{"compound": "NiCoF6", "space_group": "R-3", "method": "r2SCAN+U", "formation energy [eV/atom]": -2.0}